Simulation summary

[Pd(C2H3N3)(H2O)3]²⁺(aq) + C2H3N3(aq) ⇌ [Pd(C2H3N3)2(H2O)2]²⁺(aq) + H2O, ligand, in any protonation state: 1,2,4-triazole; ωB97M-V/SMD//B3LYP-D4 with 12 explicit outer waters plus a DLPNO-CCSD(T) correction found without them (remark: the same calculation in ωB97M-V/SMD missed its lab check; the method's mean absolute error on like measurements is 2.3 log units); base-10 logarithm of the binding constant K at 25 °C 10.5
α-cristobalite SiO2(101) with 4.9 single silanols per nm², band of the O-H stretch of hydrogen-bonded OH bonded to Si (the higher in wavenumber of 2 such; one mode per cell) at the reacting site after the step O-H* + Hf(OiPr)4 → O-Hf(OiPr)3* + iPrOH, 1.6 nm² cell; r²SCAN+rVV10 (remark: not checked against measurements; the product may have lower forms); infrared intensity per cell for polarization perpendicular to the surface 200 km/mol
ferroelectric LiTaO3 [R3c, #161], Pt atom occupying a Ta lattice site; DD-RSH-CAM (remark: a further charge may be stable; the carriers may be the host's own; a charge may not be stable); highest thermodynamically stable charge state 3 e
substitutional Cl on the O site in amorphous In-Zn-O (In:Zn = 1:1); r2SCAN (remark: a learned potential made the glass; not checked against measurements; some sites trap no further electrons; some of its traps are shallow in r2SCAN, and may ionise in a larger cell); σ of ε(+1/-1) over sites 0.23 eV